{"formula": "reaction of adsorbed Rh(CH2CHCH2)3 with adsorbed H to give adsorbed Rh(CH2CHCH2)2 and adsorbed CH3CHCH2 on Rh(211) pre-covered with 11.2 H atoms per nm²", "case": "slab cell with a surface area of 1.78 nm²", "xc": "RPBE//rev-vdW-DF2", "remark": "a lower path, on which other bonds change too, may exist; the clean surface's value is doubtful; the barrier may be too low, as DFT didn't follow the whole path; the clean surface's cell may differ in width; it binds differently on the clean surface", "difference in gas-referenced transition-state energy between the covered and clean surfaces (covered − clean) [eV]": 1.54}
{"formula": "amorphous In-Zn-O with In:Zn = 1:3", "case": "In atom (bonded to 5 O; to 6 O without the defect; 3.78 Å from the defect) at interstitial H (charge +1; as a hydroxyl; nearest metals Zn at 2.4 Å, Zn at 2.5 Å, In at 2.6 Å, In at 2.9 Å and Zn at 2.9 Å)", "xc": "r2SCAN meta-GGA", "remark": "such values missed their lab check, which had only other elements; a learned potential made the glass; includes a lasting rearrangement of the glass", "¹¹⁵In C_Q [MHz]": 273, "EFG asymmetry parameter η": 0.69}
{"formula": "hydroxylated monoclinic HfO2(-111), with 2.3 terminal OH and 2.3 bridging OH per nm²", "case": "band of the Ta-O stretch of O bonded to Hf and Ta (one mode per cell) at the reacting site after the step O-H* + TaCl5 → O-TaCl4* + HCl, 1.3 nm² cell", "xc": "r2SCAN+rVV10", "remark": "the product may have lower forms", "average length of the stretching bonds [angstrom]": 1.815, "longitudinal interatomic force constant (Cartesian IFC) of the bond [eV/Å²]": 30.3}
{"formula": "amorphous In-Ga-O with In:Ga = 1:5", "case": "O atom (neighbours Ga at 1.81 Å (which has 4 O), Ga at 1.91 Å (4 O), Ga at 2.01 Å (6 O); 3.63 Å from the defect) at an O vacancy (charge 0; the missing O was bonded to 3 Ga; nearest metals Ga at 1.4 Å, Ga at 1.8 Å, Ga at 2.2 Å, Ga at 3.4 Å and Ga at 3.4 Å)", "xc": "r2SCAN with a full core hole", "remark": "such values missed their lab check; a learned potential made the glass", "O K-edge XAS onset shift vs. the same atom in the defect-free structure [eV]": -0.22, "O K-edge XAS centroid shift vs. the same atom in the defect-free structure [eV]": -0.09}
{"formula": "GaAlSb2", "sg": "P-4m2", "case": "interstitial Mo, an ordered alloy", "xc": "HSE06 hybrid DFT", "remark": "a lower state may be missing; spin-orbit coupling matters here, and is left out; less sure for a partly filled d or f shell; a charge may not be stable; this method missed its lab check", "(2+/1+) double donor level above the valence band [eV]": 0.05, "(2+/1+) double donor level below the conduction band [eV]": 1.04}
{"formula": "clean Ir(111)", "case": "band of the symmetric C-H stretch of CH2 bonded to two Ir (one mode per cell) at the reacting site after the step Me* → CH2* + H* (earlier: Me is adsorbed alone), 1.0 nm² per periodic cell", "xc": "r2SCAN+rVV10", "remark": "not checked against measurements; other bonds also changed, which the equation doesn't show; the product may have lower forms", "I_IR per cell (E ⊥ surface) [km/mol]": 0.6}
{"formula": "hydroxylated (101) face of α-cristobalite SiO2 with 4.9 OH nm⁻² present as single silanols", "case": "band of the O-H stretch of hydrogen-bonded OH bonded to Si (one mode per cell) at the reacting site after the step O-SiMe3* + WF6 → O-WF5* + SiMe3F (earlier: SiMe3(NMe2) binds at O-H and loses NMe2 as HNMe2), 1.6 nm² per periodic cell", "xc": "r2SCAN+rVV10", "remark": "not checked against measurements; the product may have lower forms", "I_IR per cell (E ⊥ surface) [km/mol]": 48}
{"formula": "the gas-phase dissociation As(NEt2)2(OH)⁺ → As(NEt2)2⁺ + OH", "xc": "ωB97M-V//ωB97X-D3(BJ)", "remark": "not checked against measurements", "energy of dissociation at 0 K [eV]": 2.09}
{"formula": "polar o-phase (Pca21) Hf0.5Zr0.5O2 (011) film with 8 layers of metal ions and vacuum on both sides", "case": "polar axis: c, cation order: alternating Hf/Zr planes, biaxial strain: +1.5%, adsorbates: none", "xc": "HSE06 on r2SCAN+rVV10 geometries", "remark": "not checked against measurements; it may have no barrier to the lower form; only metastable; the k-mesh can miss a band edge", "ionization potential E_vac − E_VBM at the positively polarized surface [eV]": 5.25, "IE of the P⁻ face [eV]": 7.03, "electron affinity of the positive polar surface [eV]": 1.47, "E_ea (negatively polarised face) [eV]": 3.25, "calculated electronic band gap (counting any surface states) [eV]": 3.78}
{"formula": "heavily sulfur-doped BAs (F-43m, 1.1×10²¹ dopant atoms/cm³ on 3.12% of the arsenic sites)", "case": "periodic neutral impurities, r2SCAN lattice of the undoped host, spin-orbit coupling neglected", "xc": "TASK on r2SCAN geometries", "remark": "not checked against measurements", "number of conduction-band electrons per donor": 1}
{"formula": "isolated Pd(ads) at step B (triangular microfacet) of Cu(111)", "xc": "transition-state theory on RPBE with r2SCAN+rVV10's prefactor", "remark": "the same calculation in r2SCAN+rVV10 missed its lab check on barriers", "per-path rate constant for interlayer hopping down the step at 25 °C [s⁻¹]": 34, "per-path rate constant for interlayer hopping down the step at 100 °C [s⁻¹]": 4400, "per-path rate constant for interlayer hopping down the step at 250 °C [s⁻¹]": 1.1e+06, "per-path rate constant for interlayer hopping down the step at 400 °C [s⁻¹]": 2.4e+07}
{"formula": "bare TiN (100) substrate", "case": "C atom (in C9H17N2Zr; bonded to H, 2 C and Zr; one of 5 alike) of the adsorbed product of the step ZrCp(NMe2)3 → Zr(C5H5)(NMe2)2* + NMe2*, adsorbate coverage of 0.86 per nm²", "xc": "r2SCAN ΔSCF on r2SCAN+rVV10 geometries", "remark": "its lab check passed, but had no case like this; the program warned about the relaxation's electronic state; the product may have lower forms", "C 1s BE (vs. E_F, one-point calibration to experiment) [eV]": 285.23}
{"formula": "SiH2Cl2 on the bare dimer-reconstructed (100) surface of diamond, (2×1) with symmetric dimers", "case": "molecularly adsorbed at 0.99 per nm²", "xc": "r2SCAN+rVV10", "remark": "this method missed its lab check; a lower magnetic state wasn't used; at best metastable, as a reacted form is lower in r2SCAN+rVV10", "E_ad (negative values indicate attraction to the surface) [eV]": -0.41}
{"formula": "wurtzite AlN", "sg": "P63mc, no. 186", "case": "silver substitutional on aluminum, net magnetization 1 μB (q = -1), 0 μB (q = -2)", "xc": "DD-r2SCAN + one-dimensional multiphonon theory with HSE06 coupling", "remark": "the carrier changes its orbital on the way; from an extrapolated curve; other routes probably dominate; such values missed their lab check badly, and real capture can be far faster", "σ_p (direct multiphonon, 300 K, q = -2) [cm²]": 1.5e-23}
{"formula": "N2 adsorbed on Al/Cu-terminated η2-CuAl (001) (b < c < a axis convention)", "xc": "rev-vdW-DF2", "remark": "this method missed its lab check", "adsorption energy, with more negative values meaning stronger binding [eV]": -0.20, "formation energy relative to NH3(g) and H2(g) [eV]": 1.48}
{"formula": "clean InAs(001)-β2(2×4)", "case": "reaction Ga(CH3)3(g) → Ga(CH3)2* + CH3* (dissociative adsorption; Ga(CH3)2 goes to the As atom and CH3 to the In atom) at a threefold atom at the trench's edge and the dimer atom that it bears (bare In and bare As), in-plane supercell area 2.96 nm²", "xc": "transition-state theory on rev-vdW-DF2//r2SCAN+rVV10", "remark": "r2SCAN+rVV10 missed its lab check on barriers", "base-10 logarithm of the per-site rate (s⁻¹, per free site) of barrier crossing from the gas at 1 Torr and 400 °C": 2.9, "base-10 logarithm of the per-site rate (s⁻¹, per free site) of barrier crossing from the gas at 1 Torr and 550 °C": 2.4, "base-10 logarithm of the per-site rate (s⁻¹, per free site) of barrier crossing from the gas at 1 Torr and 700 °C": 2.0}
{"formula": "a-InGaZnO (In:Ga:Zn = 2:1:2)", "case": "Zn atom (neighbours O at 1.93, 1.94 and 1.97 Å; H at 1.63 Å; nearest metal Zn at 3.06 Å; 1.63 Å from the defect) at interstitial H (charge -1; as H on metal; nearest metals Zn at 1.6 Å, In at 1.9 Å, Ga at 3.4 Å, Zn at 3.5 Å and Zn at 3.5 Å)", "xc": "LAK on r2SCAN geometries", "remark": "such values missed their lab check; a learned potential made the glass; usually not the lowest form at this charge", "C_Q(⁶⁷Zn) [MHz]": 5.3, "EFG asymmetry parameter η": 0.77}
{"formula": "ZB GaAs", "case": "chromium substitutional on gallium, charge q = 0, 2S = 3, n_def = 1×10²⁰ cm⁻³", "xc": "PBEsol (partly with r2SCAN force constants) + T-matrix and Boltzmann transport", "remark": "the same calculation in r2SCAN missed its lab check; leaves out scattering by the defect's spin or reorientation; rough, as its electronic state depends on the k-points", "κ_L reduction at room temperature [%]": 59, "extra thermal resistivity at room temperature [m K/kW]": 40}
{"formula": "regular Hf atom (as a self-trapping site) near the interface of HfO2/SiO2 on Si0.75Ge0.25(001) strained to Si", "case": "0.7 Å into the amorphous SiO2 from interface 2, the first interface of SiO2 with HfO2, at a site bonded to 5 O, Fermi level at the VBM of Si0.75Ge0.25", "xc": "HISS", "remark": "one site in one model; not checked against measurements", "formation energy referenced to the neutral as-built site, charge state 0 [eV]": 0.00, "formation energy referenced to the neutral as-built site, charge state -1 [eV]": 1.56}
{"formula": "Si(100)-(2×1), with one F on each dimer atom", "case": "surface Si atom (bonded to F and 3 Si, and to O of the adsorbate; 1.4 Å below the adsorbate-free surface's top heavy atom) beside reacted RuO4 (split into O2Ru (on Si) and 2 × O (on Si)), coverage 0.85 per nm²", "xc": "r2SCAN ΔSCF on r2SCAN+rVV10 geometries", "remark": "its lab check passed, but had no case like this; other products may be lower", "binding energy E_b of the silicon 2p3/2 level with respect to the vacuum level of the surface without adsorbates (calibrated to one measured line) [eV]": 106.92, "Si 2p3/2 binding energy shift relative to the substrate peak [eV]": 1.38, "initial-state Si 2p3/2 chemical shift referenced to the substrate signal [eV]": 0.94, "Si 2p3/2 final-state shift vs. the substrate line [eV]": 0.44}
{"formula": "amorphous In-Ga-Zn oxide (In:Ga:Zn = 3:1:2)", "case": "In atom (bonded to 5 O and 1 H; to 6 O without the defect; 2.06 Å from the defect) at an O vacancy holding one H (charge -1; as H on metal; the missing O was bonded to 1 In and 2 Zn; nearest metals Zn at 1.8 Å, Zn at 2.0 Å, In at 2.1 Å, In at 3.3 Å and Ga at 3.4 Å)", "xc": "LAK on r2SCAN geometries", "remark": "such values missed their lab check, which had only other elements; a learned potential made the glass; it may ionize in a larger cell; metals trap two of the electrons, and in HSE06 such forms are almost never as stable as charge +1", "¹¹⁵In C_Q [MHz]": -197}
{"formula": "amorphous Si2N2O with 1.7 × 10¹⁴ NH2/cm², 3.4 × 10¹⁴ OH/cm² and 3.4 × 10¹⁴ NH/cm²", "case": "etch step (*N)(*O)2Si(NH2) + HF(g) + HF(g) → (*N)(*O)2SiF + HF(g) + NH3(g) (HF replacing NH2, with a second HF as the proton's relay), attack on the 1.71 Å bond of the Si with pre-reaction bonds to O (1.63, 1.64 Å) and N (1.71, 1.72 Å), in a cell of 1.18 nm²", "xc": "rev-vdW-DF2//r2SCAN+rVV10", "remark": "not checked against measurements; one patch of a glass that a learned potential made; one site of one small amorphous model; the surface is metastable, as it has a lower form", "energy change on co-adsorbing the two unreacted molecules (negative means bound) [eV]": -1.72}
{"formula": "aqueous-phase Si–C scission by F⁻ in the SiF3-CH2Si(OH)3 cluster model of SiC or SiCO", "case": "associative attack at 1 molar etchant, with 3 more water molecules included explicitly", "xc": "PBE0-D3(BJ)/SMD//B3LYP-D4", "remark": "this method missed its lab check", "Gibbs free energy of the product complex relative to the separated reactants at 25 °C [kJ mol⁻¹]": -101.2}
{"formula": "hexagonal Ta5N6", "sg": "P63/mcm, no. 193", "case": "La_i diffusion", "xc": "r2SCAN meta-GGA", "Q_Bader(La), lowest-energy state [e]": 1.58, "magnetic moment of La in the lowest-energy state [μ_B]": 0, "ΔV_rel (ground state) [Å^3]": 20.8, "shortest La–N interatomic distance in the most stable configuration [angstrom]": 2.36}